First-principles data

ZnHfN2 (space group P3m1)
functional: SCAN+rVV10
average volume per atom: 11.8 A^3/atom

HfW₂O₈ (hafnium tungstate) (space group No. 164), +1.6% biaxial strain in the (0001) plane
functional: HSE06+D3
a-axis lattice constant: 5.937 Å
mean nearest-neighbour distance: 1.793 Å
shortest center-to-vertex distance in the W coordination polyhedron: 1.717 Å
first-shell W bond distance (max.): 1.799 Å

Sc₂S₂Te (space group No. 71), +1.5% biaxial strain in the (100) plane
functional: PET-OMAD-S (machine-learned potential)
E_strain: 3.797 meV/atom
mean in-plane stress (negative in compression): 1.637 GPa

zircon (ZrSiO₄), +2% biaxial strain in the (110) plane
functional: r2SCAN
E_strain: 8.489 meV/atom
mean in-plane stress (negative in compression): 6.349 GPa

Cd7S4Te3 (space group R3m)
functional: PBEsol
theoretical band gap: 0.00 eV

HgBe₄S₅ (space group No. 119), -3% uniaxial strain along [110]
functional: HSE06
theoretical minimum direct band gap: 3.003 eV

Hf₄PbSiAs₆ (space group No. 121)
functional: rev-vdW-DF2
DOS within ~0.4 eV of E_F: 0.398 states/eV per atom

MgHgZnSe₃ (space group No. 156), -2% biaxial strain in the (11-20) plane
functional: PET-MAD-S 1.6 (machine-learned potential)
lowest zone-center optical phonon frequency (negative if imaginary): 22.53 1/cm

SnSeTe (space group No. 186)
functional: r2SCAN
DOS within ~0.2 eV of E_F: 0.225 states/eV per atom

ordered Zr₀.₅Ti₀.₅Cl₃ (space group No. 225)
functional: PBEsol+DMFT
remark: not the ground state
largest screened d-shell local moment in the paramagnetic phase: 1.906 μB
largest instantaneous d-shell moment m_inst: 2.082 μB

CaYIr4 (space group F-43m)
functional: PBEsol
theoretical band gap: 0.00 eV

Ga₃NAs₂ (space group No. 156)
functional: MACE-MPA-0 (machine-learned potential)
lowest zone-center optical phonon frequency (negative if imaginary): 55.74 1/cm

Tl₃In₂Cl₂Br₃ (space group No. 8)
functional: RS-DDH
theoretical band gap: 3.15 eV

YScAuAg (space group No. 99)
functional: r2SCAN
formation energy per atom: -0.61 eV atom⁻¹

HfWCu₄ (space group No. 216)
functional: PET-OMat-S (machine-learned potential)
formation energy per atom: 0.13 eV atom⁻¹

TiRu₂Al₃ (space group No. 6)
functional: PBEsol
formation energy per atom: -0.45 eV atom⁻¹

Mn₈B₃C (space group No. 89)
functional: PBEsol
elastic stiffness coefficient c33: 496.8 GPa
elastic stiffness coefficient c44: 209.2 GPa
Hill-averaged Poisson ratio: 0.294
aggregate compressional wave velocity V_P: 8.541 km s⁻¹
polycrystalline transverse sound velocity: 4.616 km s⁻¹
Debye temperature Θ_D from the average sound velocity: 754.4 K

SnSi7 (space group Cm), -0.8% biaxial strain in the (001) plane
functional: HSE06
theoretical band gap: 0.70 eV

MgCuNiAl (space group No. 216)
functional: LDA
lowest zone-center optical phonon frequency (negative if imaginary): 138.2 1/cm

In3AlAs3Sb (space group Pmm2)
functional: PBEsol
lowest zone-center optical phonon frequency (negative if imaginary): 38.85 1/cm

ordered Mg₀.₄Zn₀.₆S₀.₄Se₀.₆ (space group No. 160)
functional: r2SCAN
orientationally averaged effective hole mass (harmonic average): 0.436 m₀

antiperovskite Ca₃AuN, -1.2% uniaxial strain along [001]
functional: r2SCAN
DOS within ~0.2 eV of E_F: 0.496 states/eV per atom
E_strain: 1.106 meV/atom
uniaxial stress (+ tensile, − compressive): -1.349 GPa

Zr₈Co₃Ni (space group No. 89)
functional: LAK
theoretical band gap: 0.00 eV

Ti₆PdIn (space group No. 200)
functional: vdW-DF
remark: doubtful: the average over energy may be far from the value at the Fermi level itself, and can even change the other way
DOS within ~0.2 eV of E_F: 1.328 states/eV per atom

Zr2AlN (space group R-3m)
functional: SevenNet-0 (machine-learned potential)
remark: without LO-TO splitting
highest-frequency Γ mode without LO–TO splitting: 403 1/cm

Cs3F2Cl (space group P-3m1)
functional: r2SCAN
electron effective mass: 0.43 m₀

HfSn₃S₈ (space group No. 3)
functional: PET-OMAD-S (machine-learned potential)
average volume per atom: 21.8 A^3/atom

MgTiZn (space group No. 129)
functional: r2SCAN
bulk resistivity × MFP, c direction: 23.38 10⁻¹⁶ Ω m²

MgGa2GeN4 (space group I-42m)
functional: PBEsol
bulk modulus B_0: 173 GPa

RbAgO2 (space group Pmmm)
functional: r2SCAN
lowest zone-center optical phonon frequency (negative if imaginary): 77.68 1/cm

In₂Ga₃BP₆ (space group No. 25), on the lattice of In2Ga3BAs6
functional: HSE06
theoretical band gap: 1.11 eV

Ba₃Zn₂O₅ (space group No. 71)
functional: PBEsol
bulk modulus B_0: 91 GPa